Computed values

| compound | symmetry | system | functional | remark | heat of formation [eV atom⁻¹] |
|---|---|---|---|---|---|
| Y2InGaAl3As7 | Cm | - | r2SCAN meta-GGA | - | -0.68 |
| monoclinic Hf4Zn2Ga5 | P2/m, No. 10 | - | SevenNet-l3i5 (machine-learned potential) | - | -0.37 |
| Ag2HgGeTe2S2 | C2 | - | DFT (PBEsol) | - | -0.11 |
| hexagonal Pd3Ir | P6_3/mmc, No. 194 | - | PET-OMat-S (machine-learned potential) | - | 0.17 |
| orthorhombic In5Au2SnSb | Imm2, No. 44 | - | DFT-LDA | doubtful: it includes the strain energy of another functional's geometry | -0.07 |
| monoclinic ordered ZrSe0.75S0.25 | C2, No. 5 | - | SCAN+rVV10 | - | -1.61 |
| cubic ZrCuF6 | - | - | SevenNet-l3i5 (machine-learned potential) | - | -2.88 |
| cubic PdPt3Sn8 | Pm-3m, No. 221 | - | SevenNet-l3i5 (machine-learned potential) | - | -0.44 |
| trigonal CuZnAlO3 | P3m1, No. 156 | - | rev-vdW-DF2 | - | -1.75 |
| rhombohedral IrCu6 | R-3m, No. 166 | - | DFT (PBEsol) | - | 0.05 |
| Al6Se3S2 | R-3m | - | DFT (PBEsol) | doubtful: it relaxed to a cell whose proportions differ from the given one's by over 8% | -0.43 |
| tetragonal Eu2InBi5 | I4/mmm, No. 139 | - | HSE06 hybrid DFT | not the ground state | -0.50 |
| triclinic PdCu4Ni2 | P-1, No. 2 | - | SCAN+rVV10 | doubtful: it includes the strain energy of another functional's geometry | 0.02 |
| SrSn2 | C2/m | - | OFR2 | - | -0.57 |
| hexagonal Zr2SiC | P6_3/mmc, No. 194 | - | DFT-LDA | - | -0.86 |
| orthorhombic In2AlBSb4 | Amm2, No. 38 | - | r2SCAN meta-GGA | - | 0.07 |
| tetragonal MgNiO2 | P4/mmm, No. 123 | - | RPA@r2SCAN | - | -2.07 |
| trigonal V2Pt3S3Se7 | P3m1, No. 156 | - | MACE-MPA-0 (machine-learned potential) | doubtful: it includes the strain energy of another functional's geometry | -0.47 |
| AcLaTl2Te3Se | C2/m | Cm order with 42% unlike pairs | PET-OMat-S (machine-learned potential) | - | -1.23 |
| Al2B6N5P3 | P3m1 | - | TM | doubtful: it includes the strain energy of another functional's geometry | -0.51 |
| orthorhombic DyRu2BP | Cmcm, No. 63 | - | r2SCAN meta-GGA | - | -0.77 |
| orthorhombic Y6AgIn5 | Cmmm, No. 65 | - | DFT (PBEsol) | - | -0.53 |
| tetragonal MgPbBi2 | P4/mmm, No. 123 | - | r2SCAN meta-GGA | - | 0.01 |
| CdHg3Te4 | Amm2 | - | PET-OMat-S (machine-learned potential) | - | -0.23 |